ReSeS (space group F-43m) was studied in r2SCAN, of the electrons alone, where its optical refractive index equals 3.656 and its optical anisotropy Δn equals 0.000.